ZrO₂(1̄11) (monoclinic, clean surface), surface Zr atom (bonded to 5 O, and to Cl of the adsorbate; 0.8 Å below the adsorbate-free surface's top heavy atom) beside reacted AlCl3 (split into AlCl2 (on O and Zr) and Cl (on Zr)), areal coverage of 0.75 per square nanometer by r2SCAN ΔSCF on r2SCAN+rVV10 geometries (remark: its lab check passed, but had no case like this; other products may be lower; less sure for a transition metal in a compound) → Zr 3d5/2 relative binding energy (substrate line set to zero) -0.02 eV, Zr 3d5/2 CLS in the initial-state approximation, relative to the substrate peak -0.17 eV, Zr 3d5/2 final-state shift vs. the substrate line 0.15 eV